First-principles data

When Ge substituting for Al at the 180° domain wall on (10-10) in wurtzite AlN (zigzag inversion domain boundary (IDB*), charge state q = +1, one defect per 185 Å² of wall) is calculated with r2SCAN+rVV10, the distance from Ge to its nearest bonded neighbor at the lowest-energy domain-wall site is 1.87 angstrom, the AIM charge of Ge (Bader partitioning) at its optimal site at the domain wall is 2.08 e, the distance from Ge to its nearest bonded neighbor in the preferred domain is 1.87 angstrom and the net Bader charge of Ge in the lower-energy domain is 2.08 e.